Computed values

Q: What does r²SCAN+rVV10 give for a (111)-oriented CaTiO3/CaHfO3 perovskite superlattice (2 and 2 cation planes in turn, stress-free) (remark: not checked against measurements)?
A: The total energy relative to the perovskite end members (0.5 CaTiO3 + 0.5 CaHfO3) is 67.4 meV per formula unit.